Calculated properties

Task: estimate the rev-vdW-DF2 result for (dimethylamino)silane on clean Mo(110) (molecular adsorption, coverage 0.89 nm⁻²) (remark: at best metastable, as a reacted form is lower in r2SCAN+rVV10).
Answer: minimum Si-Mo distance between adsorbate Si and surface Mo 2.55 angstrom